Computed values

With r2SCAN on HSE06 geometries, we obtain for a Sb–C defect pair (Sb_Si–C_i) in diamond cubic Si (charge 0, spin 1/2, about Cs symmetry, nucleus: Si with 1 C at 1.77 Å and 2 Si at 2.29 Å, with the most spin) (remark: the isotropic part lacks core polarization) an isotropic ²⁹Si hyperfine coupling a of -149 MHz and an axial ²⁹Si hyperfine coupling b (A∥ = a + 2b) of -41.5 MHz.